First-principles data

With HSE, we obtain for C$_{16}$H$_{14}$Cl$_2$Cu$_2$N$_2$O$_2$ (space group P2$_1$/c) a computed min. direct gap of 2.80 eV and a computed energy gap including spin-orbit interaction of 2.79 eV.
Calculations on CsCoRhCl$_6$ (space group C2) with HSE yield a computed min. direct gap of 3.57 eV.